{"formula": "α-TeO2", "sg": "P41212", "case": "interstitial Cu", "xc": "DD-RSH-CAM", "minimum Cu–O interatomic distance in charge state +3 [Å]": 1.85, "minimum Cu–O interatomic distance in charge state +2 [Å]": 1.86, "minimum Cu–O interatomic distance in charge state +1 [Å]": 2.07, "minimum Cu–O interatomic distance in charge state -1 [Å]": 2.04}